crystal & case & method & remark & reactant adsorption energy (negative if bound) [eV] & reaction energy from separated reactants to product [eV] \\
\hline
stepped silicon (001)-(2×1) surface, nonrebonded SB edge structure, all other surface sites capped by H & reaction SiCl4(g) → SiCl3* + Cl* (dissociative adsorption) at two neighbouring atoms of a step's edge (bare Si and bare Si), A = 4.73 nm² per surface cell & HSE06-D3(BJ)//r²SCAN+rVV10 & not checked against measurements & -0.54 & -2.49 \\